According to DFT-PBE, the (11-20) surface of Li2IrReO6 [R-3] (5.1 Å film) has an electron affinity of 4.58 eV. In the lab, Si3N4 (amorphous) shows an electron affinity of 2.1 eV. According to SCAN, the (0001) β-trisilicon tetranitride surface (5.8 Å film) has an electron affinity of 3.80 eV.